Simulation summary

Compound  Symmetry  Functional  Enthalpy of mixing ΔH_mix from the C2 end members TaNbP2 and TaNbN2 [meV/atom]
triclinic Ta3Nb3P4N2  P1, No. 1  DFT-LDA  273.7